{"compound": "ordered Mg₀.₂₅Zn₀.₇₅Se", "space_group": "P4̄3m", "system": "Zn-site Re (Re_Zn), an ordered alloy, with chemical potentials relative to the elements of 0 eV for Re and 0 eV for Zn", "method": "r2SCAN with HSE06 band edges", "remark": "the defect may not keep this charge in a larger cell; an unsure finite-size correction; not checked against measurements", "formation energy with Fermi level at valence band top (charge +4) [eV]": 2.96}
{"compound": "silicon carbodiimide nitride", "space_group": "Aea2", "system": "C-site Ga (Ga_C), with chemical potentials relative to the elements of -1.3 eV for Ga and 0 eV for C", "method": "r2SCAN with HSE06 band edges + a polaron self-interaction correction", "remark": "the host itself is unstable; the chemical potentials are unsure; not converged with the cell's size; not checked against measurements", "formation energy with Fermi level at valence band top (charge 0) [eV]": 4.63}
{"compound": "tetragonal zirconium dioxide", "system": "Zr-site Co (Co_Zr), in the growth that favours it most, with chemical potentials relative to the elements of -1.77 eV for Co and -8.96 eV for Zr", "method": "r2SCAN with HSE06 band edges", "remark": "not checked against measurements", "formation energy with Fermi level at valence band top (charge +6) [eV]": -5.27, "formation energy with Fermi level at valence band top (charge +4) [eV]": -3.06, "formation energy with Fermi level at valence band top (charge +3) [eV]": -1.79, "formation energy with Fermi level at valence band top (charge +2) [eV]": -0.28, "formation energy with Fermi level at valence band top (charge +1) [eV]": 1.35, "formation energy with Fermi level at valence band top (charge 0) [eV]": 2.53}
{"compound": "cubic lanthana", "system": "Ru in an interstitial position (Ruᵢ), in the growth that favours it most, with chemical potentials relative to the elements of 0 eV for Ru", "method": "r2SCAN with HSE06 band edges", "remark": "a lower state may be missing; not converged with the cell's size; an unsure finite-size correction; not checked against measurements", "formation energy with Fermi level at valence band top (charge +6) [eV]": -6.02}
{"compound": "rhombohedral LAO", "system": "P in an interstitial position (Pᵢ), in the growth that favours it most, with chemical potentials relative to the elements of -0.06 eV for P", "method": "r2SCAN with HSE06 band edges", "remark": "a lower state may be missing; an unsure finite-size correction; not checked against measurements", "formation energy with Fermi level at valence band top (charge +5) [eV]": -5.25, "formation energy with Fermi level at valence band top (charge +4) [eV]": -2.56}
{"compound": "corundum (aluminum oxide)", "system": "O-site Si (Si_O), with the pure elements as reservoirs", "method": "HSE06", "remark": "not checked against measurements", "formation energy with Fermi level at valence band top (charge +3) [eV]": -0.23}
{"compound": "ordered Ga₀.₁₂₅Al₀.₈₇₅N", "space_group": "Cm", "system": "Ga-site Pd (Pd_Ga), an ordered alloy, with the pure elements as reservoirs", "method": "HSE06", "remark": "a hybrid suits this metal reservoir poorly; not checked against measurements", "formation energy with Fermi level at valence band top (charge -2) [eV]": 11.37, "formation energy with Fermi level at valence band top (charge -3) [eV]": 15.71}
{"compound": "zircon-type ZrSiO₄", "system": "Zr-site La (La_Zr), in the growth that favours it most, with chemical potentials relative to the elements of -8.22 eV for La and -9.04 eV for Zr", "method": "r2SCAN with HSE06 band edges + a polaron self-interaction correction", "remark": "not checked against measurements", "formation energy with Fermi level at valence band top (charge 0) [eV]": 3.48}
{"compound": "ordered Hf₀.₅Zr₀.₅O₂", "space_group": "P2₁", "system": "Pt in an interstitial position (Ptᵢ), an ordered alloy, in the growth that favours it most, with chemical potentials relative to the elements of 0 eV for Pt", "method": "r2SCAN with HSE06 band edges", "remark": "a lower state may be missing; not checked against measurements", "formation energy with Fermi level at valence band top (charge +3) [eV]": -0.83, "formation energy with Fermi level at valence band top (charge +2) [eV]": 0.56, "formation energy with Fermi level at valence band top (charge +1) [eV]": 3.73, "formation energy with Fermi level at valence band top (charge 0) [eV]": 6.37, "formation energy with Fermi level at valence band top (charge -1) [eV]": 10.67, "formation energy with Fermi level at valence band top (charge -4) [eV]": 23.70}
{"compound": "Mg3CdTe4", "space_group": "P-43m", "system": "Bi on Te's site, an ordered alloy, in the growth that favours it most, with chemical potentials relative to the elements of 0 eV for Bi and -1.03 eV for Te", "method": "r2SCAN+rVV10 with HSE06 band edges", "remark": "not checked against measurements", "formation energy with Fermi level at valence band top (charge +3) [eV]": 0.82, "formation energy with Fermi level at valence band top (charge +2) [eV]": 0.87, "formation energy with Fermi level at valence band top (charge +1) [eV]": 1.07, "formation energy with Fermi level at valence band top (charge 0) [eV]": 1.67, "formation energy with Fermi level at valence band top (charge -1) [eV]": 2.87, "formation energy with Fermi level in mid gap [eV]": 1.50}
{"compound": "ordered AlSb₀.₇₅As₀.₂₅", "space_group": "P4̄3m", "system": "Sb-site N (N_Sb), an ordered alloy, in the growth that favours it most, with chemical potentials relative to the elements of -2.87 eV for N and 0 eV for Sb", "method": "r2SCAN+rVV10 with HSE06 band edges", "remark": "not checked against measurements", "formation energy with Fermi level at valence band top (charge 0) [eV]": 2.90, "formation energy with Fermi level at valence band top (charge -2) [eV]": 6.18, "formation energy with Fermi level in mid gap [eV]": 2.90}
{"compound": "ordered ZnSe₀.₂₅S₀.₇₅", "space_group": "P4̄3m", "system": "Ta in an interstitial position (Taᵢ), an ordered alloy, in the growth that favours it most, with chemical potentials relative to the elements of -0.25 eV for Ta", "method": "r2SCAN with HSE06 band edges", "remark": "a lower state may be missing; an unsure finite-size correction; not checked against measurements", "formation energy with Fermi level at valence band top (charge +5) [eV]": 0.33, "formation energy with Fermi level at valence band top (charge +4) [eV]": 0.50, "formation energy with Fermi level at valence band top (charge +3) [eV]": 0.40}
{"compound": "antiferroelectric PZO", "system": "Pb-site Cr (Cr_Pb), on the 4g site with 4 O neighbours at a mean 2.50 Å, in the growth that favours it most, with chemical potentials relative to the elements of -2.4 eV for Cr and 0 eV for Pb", "method": "r2SCAN with HSE06 band edges", "remark": "not checked against measurements", "formation energy with Fermi level at valence band top (charge -3) [eV]": 13.21, "formation energy with Fermi level in mid gap [eV]": 1.62}
{"compound": "Ge4SeS3", "space_group": "P-1", "system": "Rh on Ge's site, an ordered alloy, on the 2i site with 2 S + 1 Se neighbours at a mean 2.48 Å, in the growth that favours it most, with chemical potentials relative to the elements of -1.61 eV for Rh and 0 eV for Ge", "method": "r2SCAN+rVV10 with HSE06 band edges", "remark": "a lower state may be missing; not checked against measurements", "formation energy with Fermi level at valence band top (charge +1) [eV]": 1.62, "formation energy with Fermi level at valence band top (charge 0) [eV]": 2.02, "formation energy with Fermi level at valence band top (charge -1) [eV]": 2.78, "formation energy with Fermi level at valence band top (charge -3) [eV]": 5.05, "formation energy with Fermi level in mid gap [eV]": 1.97}
{"compound": "ordered In₀.₅Al₀.₅P", "space_group": "P4̄m2", "system": "Ru in an interstitial position (Ruᵢ), in the growth that favours it most, with chemical potentials relative to the elements of -0.72 eV for Ru", "method": "r2SCAN with HSE06 band edges", "remark": "a lower state may be missing; the defect may not keep this charge in a larger cell; an unsure finite-size correction; not checked against measurements", "formation energy with Fermi level at valence band top (charge +3) [eV]": 2.57}
{"compound": "Bi₃SbTe₆", "space_group": "R3̄m", "system": "W in an interstitial position (Wᵢ), an ordered alloy, in the growth that favours it most, with chemical potentials relative to the elements of 0 eV for W", "method": "r2SCAN+rVV10 with HSE06 band edges", "remark": "a lower state may be missing; not checked against measurements", "formation energy with Fermi level at valence band top (charge 0) [eV]": 3.38, "formation energy with Fermi level at valence band top (charge -4) [eV]": 6.50, "formation energy with Fermi level in mid gap [eV]": 2.90}
{"compound": "ordered GeSe₀.₇₅S₀.₂₅", "space_group": "P1̄", "system": "S-site I (I_S), an ordered alloy, in the growth that favours it most, with chemical potentials relative to the elements of -1.06 eV for I and -0.6 eV for S", "method": "r2SCAN+rVV10 with HSE06 band edges", "remark": "not converged with the cell's size; not checked against measurements", "formation energy with Fermi level at valence band top (charge +1) [eV]": 0.83, "formation energy with Fermi level in mid gap [eV]": 1.55}
{"compound": "zincblende cadmium telluride", "system": "Cd-site K (K_Cd), in the growth that favours it most, with chemical potentials relative to the elements of -2.03 eV for K and -0.95 eV for Cd", "method": "r2SCAN+rVV10 with HSE06 band edges + a polaron self-interaction correction", "remark": "not checked against measurements", "formation energy with Fermi level at valence band top (charge 0) [eV]": 1.69}
{"compound": "BiSbTe₃", "space_group": "P2/m", "system": "Bi-site Pb (Pb_Bi), an ordered alloy, in the growth that favours it most, with chemical potentials relative to the elements of -0.97 eV for Pb and -0.67 eV for Bi", "method": "r2SCAN+rVV10 with HSE06 band edges", "remark": "an unsure finite-size correction; not checked against measurements", "formation energy with Fermi level at valence band top (charge -1) [eV]": 0.28, "formation energy with Fermi level in mid gap [eV]": -0.02}
{"compound": "γ-indium monoselenide", "space_group": "R3m", "system": "Pt in an interstitial position (Ptᵢ), in the growth that favours it most, with chemical potentials relative to the elements of -0.62 eV for Pt", "method": "r2SCAN+rVV10 with HSE06 band edges", "remark": "a lower state may be missing; the defect may not keep this charge in a larger cell; not checked against measurements", "formation energy with Fermi level at valence band top (charge +2) [eV]": 1.29}
{"compound": "2H-molybdenum diselenide", "space_group": "P6₃/mmc", "system": "Mn in an interstitial position (Mnᵢ), in the growth that favours it most, with chemical potentials relative to the elements of -0.85 eV for Mn", "method": "r2SCAN+rVV10 with HSE06 band edges", "remark": "a lower state may be missing; the defect may not keep this charge in a larger cell; not checked against measurements", "formation energy with Fermi level at valence band top (charge -2) [eV]": 5.74}
{"compound": "ordered AlSb₀.₁₂₅As₀.₈₇₅", "space_group": "F4̄3m", "system": "C in an interstitial position (Cᵢ), an ordered alloy, in the growth that favours it most, with chemical potentials relative to the elements of 0 eV for C", "method": "r2SCAN with HSE06 band edges", "remark": "a lower state may be missing; not checked against measurements", "formation energy with Fermi level at valence band top (charge +2) [eV]": 3.67, "formation energy with Fermi level at valence band top (charge +1) [eV]": 3.54, "formation energy with Fermi level at valence band top (charge 0) [eV]": 3.90, "formation energy with Fermi level at valence band top (charge -1) [eV]": 5.38, "formation energy with Fermi level at valence band top (charge -2) [eV]": 6.99, "formation energy with Fermi level in mid gap [eV]": 3.90}
{"compound": "3R-molybdenum disulphide", "space_group": "R3m", "system": "Mo-site Er (Er_Mo), in the growth that favours it most, with chemical potentials relative to the elements of -5.88 eV for Er and -2.91 eV for Mo", "method": "r2SCAN+rVV10 with HSE06 band edges", "remark": "the guest's 4f shell is frozen; not checked against measurements", "formation energy with Fermi level at valence band top (charge -1) [eV]": 3.92, "formation energy with Fermi level at valence band top (charge -2) [eV]": 4.74, "formation energy with Fermi level in mid gap [eV]": 3.20}
{"compound": "Aurivillius-phase SrBi2Ta2O9", "space_group": "Cmc21", "system": "Pt on Ta's site, with the pure elements as reservoirs", "method": "HSE06", "remark": "a lower state may be missing; a hybrid suits this metal reservoir poorly; not checked against measurements", "formation energy with Fermi level at valence band top (charge -3) [eV]": 17.89}